Computed values

## Ti2Ta2NbC5 (R3m)
r2SCAN results
remark: with spin-orbit coupling
energy above the lowest-energy combination of other phases: 41 meV/atom

## orthorhombic arsenic pentasulfide (As2S5) (Fdd2, #43)
r2SCAN results
volume: 30 Å³ per atom

## monoclinic C4N4S3 (P21/m, #11), (12-1) slab
r2SCAN+rVV10 results
surface energy γ: 0.2 J/m2

## monoclinic SrNiPdBi2 (P21/m, #11), (010) slab, no spin
r2SCAN results
surface energy γ: 0.6 J/m2